When the gas-phase electron-impact dissociative ionization Hf(SH)$_2$ + e⁻ → SH⁺ + Hf(SH) + 2e⁻ is calculated with CCSD(T)//ωB97X-D3(BJ) (remark: not checked against measurements), the thermochemical threshold energy at 0 K is 14.45 eV.

When electron-impact cracking of SnH$_2$Br gas to SnHBr⁺ + H + 2e⁻ is calculated with ωB97M-V//ωB97X-D3(BJ) (remark: not checked against measurements), the thermochemical threshold energy at 0 K is 10.54 eV.

When the gas-phase ion-pair formation e⁻ + GaMe2(NiPr2) → GaMe2⁻ + NiPr2⁺ (rearranged) + e⁻ is calculated with r2SCAN-D4//ωB97X-D3(BJ) (remark: not checked against measurements), the thermochemical threshold energy at 0 K is 7.46 eV.

When the gas-phase ion-pair formation e⁻ + InMe2(StBu) → InMe(StBu)⁺ + CH3⁻ + e⁻ is calculated with r2SCAN-D4//ωB97X-D3(BJ) (remark: not checked against measurements), the thermochemical threshold energy at 0 K is 8.63 eV.

When the gas-phase dissociative electron attachment e⁻ + Zn(NEt2) → Zn + NEt2⁻ is calculated with CCSD(T)//ωB97X-D3(BJ) (remark: not checked against measurements), the thermochemical threshold energy at 0 K is -0.09 eV.

We ran B2GP-PLYP-D3(BJ)//ωB97X-D3(BJ) on the gas-phase ion-pair formation e⁻ + AlCl2(OSiMe3) → AlCl2⁻ + OSiMe3⁺ (rearranged) + e⁻ (remark: not checked against measurements) and found that its thermochemical threshold energy at 0 K is 9.44 eV.

When the gas-phase dissociative electron attachment e⁻ + iPr-fmd → (CH3)2CHNCNCH(CH3)2⁻ + H (parent molecule: the neutral radical of the N,N'-diisopropylformamidinato ligand) is calculated with CCSD(T)//ωB97X-D3(BJ) (remark: not checked against measurements), the thermochemical threshold energy at 0 K is 1.84 eV.

When the gas-phase dissociative ionization e⁻ + Si(SiH3)Cl3 → SiCl3⁺ + SiH3 + 2 e⁻ is calculated with CCSD(T)//ωB97X-D3(BJ) (remark: not checked against measurements), the thermochemical threshold energy at 0 K is 11.16 eV.

We ran CCSD(T)//ωB97X-D3(BJ) on the gas-phase DEA channel Zr(SH)$_4$ + e⁻ → Zr(SH)$_3$ + SH⁻ (remark: not checked against measurements) and found that its thermochemical threshold energy at 0 K is 1.58 eV.

When the electron-induced loss of a singly charged fluorine cation from gas-phase CH$_2$FI leaving neutral CH$_2$I and 2 free electrons is calculated with ωB97M-V//ωB97X-D3(BJ), the thermochemical threshold energy at 0 K is 22.06 eV.

When the gas-phase DEA channel Se(NCO)$_2$ + e⁻ → Se(NCO) + NCO⁻ is calculated with B2GP-PLYP-D3(BJ)//ωB97X-D3(BJ) (remark: not checked against measurements), the thermochemical threshold energy at 0 K is -1.05 eV.

We ran PBE0-D3(BJ)//ωB97X-D3(BJ) on the gas-phase ion-pair formation e⁻ + YFCl2 → YCl2⁺ + F⁻ + e⁻ (remark: not checked against measurements) and found that its thermochemical threshold energy at 0 K is 9.99 eV.